DFT results

trigonal Ge2Sb2Te5; rev-vdW-DF2; atomic volume: 30.1 A^3/atom